At the r²SCAN level, trigonal TaAlGe (space group P3212, #153) shows a magnetic moment per atom of 0.00 Bohr magnetons per atom.
At the r²SCAN level, orthorhombic VNiSi (space group Pnma, #62) shows a magnetic moment per atom of 0.00 Bohr magnetons per atom.
At the HSE level, rhombohedral Li8TaNb7O24 (space group R3, #146) shows a magnetic moment per atom of 0.00 Bohr magnetons per atom.
According to r²SCANh, monoclinic Zn16Se15Br (space group Cm, #8) has a magnetic moment per atom of 0.00 Bohr magnetons per atom.
According to GGA-PBEsol, tetragonal Fe3AlSi2 (space group P4/mmm, #123) has a magnetic moment per atom of 0.00 Bohr magnetons per atom.
At the r²SCAN level, Co2CuGe2 (space group Pmma) shows a magnetic moment per atom of 0.18 Bohr magnetons per atom.
At the r²SCAN level, monoclinic AuGe2Si21O48 (space group C2, #5) (remark: the magnetic order is undecided) shows a magnetic moment per atom of 0.01 Bohr magnetons per atom.
According to r²SCAN, tetragonal Ag2CuPSe4 (space group I-4, #82) has a magnetic moment per atom of 0.00 Bohr magnetons per atom.